Computed values

hydroxylated α-cristobalite SiO2(101) (single silanols, 4.9 OH/nm²), band of the O-H stretch of weakly hydrogen-bonded OH bonded to Si (one mode per cell) at the reacting site after the step O-H* + Ru(EtCp)(dmpd) → O-Ru(dmpd)* + EtCpH (dmpd = 2,4-dimethylpentadienyl), 1.6 nm² cell; DFT (PBEsol) (remark: not checked against measurements; the product may have lower forms); IIR per cell (E ⊥ surface) 260 km/mol